HSEsol+SOC run on Li₃MgO (lithium magnesium oxide) (Pm3̄m) finished: lowest optical phonon frequency at Γ (imaginary shown as negative) = 159.0 cm^-1
MACE-MPA-0 (machine-learned potential) run on Fe₆ZnGe (iron zinc germanide) (P4/mmm) finished: lowest optical phonon frequency at Γ (imaginary shown as negative) = 133.2 cm^-1
rVV10 run on C₂H₂N₆O₄ (P2₁/c), at 6 GPa finished: lowest optical phonon frequency at Γ (imaginary shown as negative) = 45.25 cm^-1
SevenNet-l3i5 (machine-learned potential) run on MnRhTe (manganese rhodium telluride) (F4̄3m) finished: lowest optical phonon frequency at Γ (imaginary shown as negative) = 141.3 cm^-1
PET-OMAD-S (machine-learned potential) run on CsRbBrI (P4/mmm), -2% uniaxial strain along [100] finished: lowest optical phonon frequency at Γ (imaginary shown as negative) = 23.67 cm^-1
rVV10 run on TiTa2SnS8 (P2/m) finished: lowest optical phonon frequency at Γ (imaginary shown as negative) = 23.06 cm^-1
MACE-MPA-0 (machine-learned potential) run on Co6CuNi5 (Immm) finished: lowest optical phonon frequency at Γ (imaginary shown as negative) = 133.9 cm^-1
PET-OMat-S (machine-learned potential) run on Hf₃SnSi (hafnium tin silicide) (Cmmm) finished: lowest optical phonon frequency at Γ (imaginary shown as negative) = 81.68 cm^-1